Simulation summary

Within r2SCAN+rVV10 with HSE06 band edges, cubic HfW₂(110) on a cubic BeSe(110) substrate (remark: this method failed a lab check: a barrier's change between two metals on one substrate) is found to have an n-type Schottky barrier of 1.73 eV and a p-type Schottky barrier of 1.61 eV.
cubic CoSi(100) on a monoclinic Bi₂Se₃O₁₀(110) substrate was studied in r2SCAN+rVV10 with HSE06 band edges (remark: this method failed a lab check: a barrier's change between two metals on one substrate), where its n-type Schottky barrier equals 1.43 eV and its p-type Schottky barrier equals 3.26 eV.
Within r2SCAN+rVV10 with HSE06 band edges, fcc Al(111) on a monoclinic B₄C(010) substrate (remark: this method failed a lab check: a barrier's change between two metals on one substrate) is found to have an n-type Schottky barrier of 1.87 eV and a p-type Schottky barrier of 1.92 eV.
Within r2SCAN+rVV10 with HSE06 band edges, the Au(111)–PbF₂(111) interface is found to have an n-type Schottky barrier of 3.06 eV.
Within r2SCAN with HSE06 band edges, the Y₅Si₃–Ge(111) interface is found to have an n-type Schottky barrier of 0.374 eV and a p-type Schottky barrier of 0.278 eV.
Within r2SCAN+rVV10 with HSE06 band edges, orthorhombic Mo₂C(101) on a trigonal InSiTe₃(0001) substrate (remark: this method failed a lab check: a barrier's change between two metals on one substrate) is found to have an n-type Schottky barrier of 0.0691 eV and a p-type Schottky barrier of 0.804 eV.
Within r2SCAN+rVV10 with HSE06 band edges, fcc Au(111) on a tetragonal CuAlS₂(101) substrate (remark: this method failed a lab check: a barrier's change between two metals on one substrate) is found to have an n-type Schottky barrier of 1.87 eV and a p-type Schottky barrier of 1.27 eV.
Within r2SCAN+rVV10 with HSE06 band edges, fcc Pt(110) on a perovskite YScO₃(001) substrate, fit 2 (remark: this method failed a lab check: a barrier's change between two metals on one substrate) is found to have an n-type Schottky barrier of 4.57 eV and a p-type Schottky barrier of 1.74 eV.
the Ag(111)–quartz-type GeO₂(0001) interface was studied in r2SCAN+rVV10 with HSE06 band edges, where its n-type Schottky barrier equals 0.370 eV.
Within r2SCAN+rVV10 with HSE06 band edges, hexagonal CrSb(0001) on an orthorhombic BaCu₂Se₂(101) substrate, fit 2 (remark: this method failed a lab check: a barrier's change between two metals on one substrate) is found to have an n-type Schottky barrier of 0.687 eV and a p-type Schottky barrier of 1.00 eV.
Within r2SCAN+rVV10 with HSE06 band edges, CrB-type TaB(001) on a cubic SrTe(100) substrate, fit 2 (remark: this method failed a lab check: a barrier's change between two metals on one substrate) is found to have an n-type Schottky barrier of 0.313 eV and a p-type Schottky barrier of 1.88 eV.
Within r2SCAN+rVV10 with HSE06 band edges, cubic ScPt₃(100) on a tetragonal AgIn₅Se₈(001) substrate (remark: this method failed a lab check: a barrier's change between two metals on one substrate) is found to have an n-type Schottky barrier of 0.514 eV and a p-type Schottky barrier of 0.667 eV.